In-Ga-Zn oxide (amorphous, 1:1:4 metal atomic ratio), O atom (bonded to 1 In, 1 Ga and 2 Zn at 1.84 to 2.38 Å) (the higher in coupling of 2 such), defect-free, quenched sample 2 by r2SCAN with semicore states (remark: such values missed their lab check; a learned potential made the glass) => C_Q(¹⁷O) 3.49 MHz
amorphous InGaZnO4 generated with a cooling rate of 3 K/ps, O atom (bonded to 1 In, 1 Ga and 2 Zn; 3.09 Å from the defect) at an O vacancy holding two H (charge 0; as two H on metals; the missing O was bonded to 1 In, 1 Ga and 2 Zn; nearest metals Ga at 1.9 Å, Zn at 2.2 Å, In at 2.4 Å, Zn at 2.5 Å and Ga at 3.5 Å) by r2SCAN (remark: such values missed their lab check; a learned potential made the glass) => C_Q(¹⁷O) 2.44 MHz, quadrupolar asymmetry 0.69